Computed values

| crystal | symmetry | case | functional | remark | result |
|---|---|---|---|---|---|
| ReWS4 | - | isolated sheet | WC | - | density of electronic states g(E) within roughly 0.2 eV on either side of the Fermi level 0.532 states/eV per atom |
| VNb | Cmmm | +2.4% (010) biaxial strain | MACE-MPA-0 (machine-learned potential) | - | mean atomic volume 16.2 Å^3/atom |
| Cu3Co | Cmmm | - | PBEsol | - | mean atomic volume 11.2 Å^3/atom |
| NiPt2Fe | P4/mmm | - | LAK | doubtful: it includes the strain energy of another functional's geometry | formation energy -0.36 eV atom⁻¹ |